DFT results

r2SCAN meta-GGA gives IrV2Te6 [C2/m] a plasma frequency of 1.37 eV, a rms Fermi velocity of 3.05 ×10⁵ m/s, a resistivity times mean free path of 86.4 ×10⁻¹⁶ Ω m², a lowest plasma frequency of 0.57 eV, a highest plasma frequency of 1.86 eV and a resistivity times mean free path along best axis of 45.8 ×10⁻¹⁶ Ω m².